Calculated properties

With optB88-vdW//rev-vdW-DF2, we obtain for C2H4 on CO-precovered Ir(211) (4.4 CO/nm²) (lateral cell area: 1.82 nm²) (remark: the same calculation in rev-vdW-DF2 missed its lab check on clean surfaces) an adsorption energy (negative if bound) of -1.68 eV.

With rev-vdW-DF2, we obtain for Al(CH3CH(CH2)CH3)Br2 adsorbed on Al-terminated D023-ZrAl3(110) (remark: this method missed its lab check) an adsorption energy (negative if bound) of -2.19 eV and a formation energy (against Al(s), HBr(g), CH4(g) and H2(g)) of -1.79 eV.

With r2SCAN+rVV10//rev-vdW-DF2, we obtain for CH3CH2I on O-precovered Ru(0001) (9.8 O/nm²) (lateral cell area: 1.02 nm²) (remark: the same calculation in rev-vdW-DF2 missed its lab check on clean surfaces) an adsorption energy (negative if bound) of -1.45 eV and a change in adsorption energy from the clean surface (positive if weaker) of 0.19 eV.

With r2SCAN+rVV10//rev-vdW-DF2, we obtain for Si2H6* on Ni/Si-terminated NiSi(111) bearing 1.9 pre-adsorbed 1-dimethylamino-2-propoxide (dmap) ligands per nm² (1.54 nm² cell, dmap: 1-dimethylamino-2-propoxide) (remark: the same calculation in rev-vdW-DF2 missed its lab check on clean surfaces; an adsorbed state may be short-lived; the layer has a lower arrangement that the search missed) an adsorption energy (negative if bound) of -0.56 eV.

With HSE06-D3//r2SCAN+rVV10, we obtain for BuSH adsorbed on bare monoclinic HfO2(-111) (molecular adsorption, coverage 0.76 nm⁻²) (remark: not checked against measurements) an adsorption energy (negative if bound) of -1.45 eV.

With RPBE-D3//r2SCAN+rVV10, we obtain for GeH4 adsorbed on chlorinated rutile TiO2(110), with 2.6 terminal Cl and 2.6 bridging Cl per nm² (coverage 0.87 per nm², intact) (remark: not checked against measurements; depends on the slab's thickness; at best metastable, as a reacted form is lower in r2SCAN+rVV10) an adsorption energy (negative if bound) of -0.55 eV.

With HSE06-D3//r2SCAN+rVV10, we obtain for phenol adsorbed on Si(111), with one H on each top Si atom (molecular adsorption, coverage 0.87 nm⁻²) (remark: not checked against measurements) an adsorption energy (negative if bound) of -0.48 eV.

With r2SCAN+rVV10//rev-vdW-DF2, we obtain for Al(CH3CH(CH2)CH3)2Cl(ads) on NiAl(100) (Al termination) (remark: the same calculation in rev-vdW-DF2 missed its lab check) an adsorption energy (negative if bound) of -2.41 eV and a formation energy (against Al(s), CH4(g), HCl(g) and H2(g)) of 2.21 eV.

Calculations on Ru(Me-amd)2(CO)2 adsorbed on Al-terminated RuAl(100) precovered with 1.9 Me-amd per nm² (1.61 nm² cell, Me-amd: N,N'-dimethylacetamidinate) with RPBE//rev-vdW-DF2 (remark: the same calculation in rev-vdW-DF2 missed its lab check on clean surfaces) yield an adsorption energy (negative if bound) of 1.49 eV and a change in adsorption energy from the clean surface (positive if weaker) of 1.56 eV.

Calculations on CH3OH adsorbate on Rh(111) with a preadsorbed Me-amd density of 2.5 nm⁻² (1.57 nm² cell, Me-amd: N,N'-dimethylacetamidinate) with optB88-vdW//rev-vdW-DF2 (remark: the same calculation in rev-vdW-DF2 missed its lab check on clean surfaces) yield an adsorption energy (negative if bound) of -0.84 eV.

Calculations on Mo(CH2CHCH2)Cp(CO)2 adsorbed on Mo(321) precovered with 1.8 CH2CHCH2 per nm² (1.67 nm² cell) with rev-vdW-DF2 (remark: this method missed its lab check on clean surfaces; the layer rearranges into a higher form than its reference, and a lower one may exist; an adsorbate's ring lies on the surface, and has nearly left its metal; the search may have missed a lower arrangement of the layer) yield an adsorption energy (negative if bound) of -5.21 eV.

With RPBE-D3//r2SCAN+rVV10, we obtain for GaEt3 adsorbed on bare hexagonal La2O3(0001) (molecular adsorption, coverage 0.83 nm⁻²) (remark: not checked against measurements) an adsorption energy (negative if bound) of -1.32 eV.

With r2SCAN+rVV10, we obtain for W(NtBu)2(NMe2)2 adsorbed on fluorinated rutile SnO2(110), with 4.7 terminal F and 4.7 bridging F per nm² (molecular adsorption, coverage 0.58 nm⁻²) (remark: not checked against measurements; the gap nearly closes, so it's sensitive to the cell and method; depends on the slab's thickness) an adsorption energy (negative if bound) of -1.88 eV.

Calculations on SiH4 adsorbate on the Si-terminated (111) surface of CoSi2 precovered with 4.0 C₅H₅ per nm² (lateral cell area: 1.49 nm²) with rev-vdW-DF2 (remark: this method missed its lab check on clean surfaces; the layer has a lower arrangement that the search missed) yield an adsorption energy (negative if bound) of -0.27 eV.

With rev-vdW-DF2, we obtain for Al(dmap)(CH3)2 adsorbed on Al/Cu-terminated θ-CuAl2(101) (dmap: 1-dimethylamino-2-propoxide) (remark: this method missed its lab check) an adsorption energy (negative if bound) of -1.46 eV and a formation energy (against Al(s), CH4(g), H2O(g), NH3(g) and H2(g)) of 2.75 eV.

Calculations on acetylacetone (enol) adsorbed on fluorinated α-Al2O3(0001), with 5.1 terminal F and 5.1 bridging F per nm² (molecular adsorption, coverage 0.73 nm⁻²) with rev-vdW-DF2//r2SCAN+rVV10 (remark: not checked against measurements; a bond of the surface opens) yield an adsorption energy (negative if bound) of -1.53 eV.